{"formula": "Ge2Sb2SeTe4", "sg": "Cm", "xc": "DFT (PBEsol)", "E_form [eV per atom]": -0.08}
{"formula": "Ta5CrC3Si3", "sg": "Cm", "xc": "PW91", "remark": "doubtful: it includes the strain energy of another functional's geometry", "E_form [eV per atom]": -0.29}
{"formula": "Ba2TiSnO6", "sg": "Fm-3m", "xc": "DFT (PBEsol)", "E_form [eV per atom]": -2.77}
{"formula": "tetragonal Sr2ZrTiO6", "sg": "#87", "xc": "MACE-MPA-0 (machine-learned potential)", "E_form [eV per atom]": -3.33}
{"formula": "CaZn2N2", "sg": "P-3m1", "xc": "PET-MAD-S 1.6 (machine-learned potential)", "E_form [eV per atom]": -0.58}
{"formula": "Ta5C3", "sg": "P63/mcm", "xc": "DFT (PBEsol)", "E_form [eV per atom]": 0.04}
{"formula": "TaFeGe", "sg": "P-62m", "case": "spins ferromagnetic", "xc": "DFT (PBEsol)", "E_form [eV per atom]": -0.37}
{"formula": "monoclinic Fe2CrMoO8", "sg": "#12", "xc": "PBE+U", "E_form [eV per atom]": -1.81}
{"formula": "monoclinic Bi3SbSe3Te3", "sg": "#8", "xc": "r2SCAN meta-GGA", "remark": "doubtful: it includes the strain energy of another functional's geometry", "E_form [eV per atom]": -0.28}
{"formula": "cubic Lu2Sn2O7", "sg": "#227", "xc": "DFT (PBEsol)", "E_form [eV per atom]": -2.61}
{"formula": "orthorhombic EuGe2Si4C8", "sg": "#44", "xc": "PBE+U", "E_form [eV per atom]": 0.35}
{"formula": "EuCo3Sn2", "sg": "P6/mmm", "xc": "PBE+U", "E_form [eV per atom]": -0.06}
{"formula": "TaReS4", "sg": "P-6m2", "xc": "revPBE", "remark": "doubtful: it includes the strain energy of another functional's geometry", "E_form [eV per atom]": -0.56}
{"formula": "orthorhombic VCr2O6", "sg": "#65", "xc": "DFT (PBE)", "remark": "doubtful: it includes the strain energy of another functional's geometry", "E_form [eV per atom]": -2.15}
{"formula": "rhombohedral Li2TaNbS6", "sg": "#148", "xc": "DFT (PBE)", "remark": "doubtful: it includes the strain energy of another functional's geometry", "E_form [eV per atom]": -0.95}
{"formula": "orthorhombic NaLaPb2O6", "sg": "#38", "xc": "DFT (PBEsol)", "E_form [eV per atom]": -1.62}
{"formula": "monoclinic W3TaO8", "sg": "#10", "xc": "r2SCAN meta-GGA", "E_form [eV per atom]": -2.19}
{"formula": "Li2BC2", "sg": "I4/mmm", "xc": "r²SCAN+SOC", "E_form [eV per atom]": 0.68}
{"formula": "Nb2TiWS8", "sg": "Cm", "xc": "r2SCAN meta-GGA", "remark": "doubtful: it includes the strain energy of another functional's geometry", "E_form [eV per atom]": -0.88}
{"formula": "tetragonal ZrMoN2", "sg": "#123", "xc": "r2SCAN meta-GGA", "E_form [eV per atom]": -1.04}
{"formula": "η-Cu2In", "sg": "P63/mmc", "xc": "PET-MAD-S 1.6 (machine-learned potential)", "E_form [eV per atom]": 0.07, "measured": "formation enthalpy = -24 kJ/mol (η)"}
{"formula": "rock-salt SnSb", "sg": "Fm-3m", "xc": "MACE-MPA-0 (machine-learned potential)", "E_form [eV per atom]": 0.00}
{"formula": "Cu2InScO4", "sg": "P-3m1", "xc": "DFT-LDA", "E_form [eV per atom]": -2.04}
{"formula": "orthorhombic AuNi3Ag2Sn2", "sg": "#25", "xc": "SevenNet-l3i5 (machine-learned potential)", "E_form [eV per atom]": -0.06}
{"formula": "monoclinic LuB3O6", "sg": "#5", "xc": "DFT (PBEsol)", "remark": "doubtful: it includes the strain energy of another functional's geometry", "E_form [eV per atom]": -2.76}
{"formula": "trigonal NbMoCN", "sg": "#156", "case": "ordered P3m1 structure with 62% unlike-atom pairs", "xc": "SevenNet-l3i5 (machine-learned potential)", "E_form [eV per atom]": -0.44}
{"formula": "Cs2SnGeCl6", "sg": "P4/mmm", "xc": "MACE-MPA-0 (machine-learned potential)", "E_form [eV per atom]": -1.50}
{"formula": "monoclinic Ta3Si4C5Ge2", "sg": "#8", "xc": "PET-OMat-S (machine-learned potential)", "E_form [eV per atom]": 0.18}
{"formula": "rhombohedral Hg4As", "sg": "#166", "xc": "r2SCAN meta-GGA", "remark": "doubtful: it includes the strain energy of another functional's geometry", "E_form [eV per atom]": 0.26}
{"formula": "monoclinic PtPd3SiGe3", "sg": "#6", "xc": "DFT (PBE)", "E_form [eV per atom]": -0.49}
{"formula": "monoclinic SiGe5P8", "sg": "#6", "xc": "MACE-MPA-0 (machine-learned potential)", "E_form [eV per atom]": 0.17}
{"formula": "rhombohedral GaAlN2", "sg": "#166", "xc": "PET-MAD-S 1.6 (machine-learned potential)", "E_form [eV per atom]": -0.84}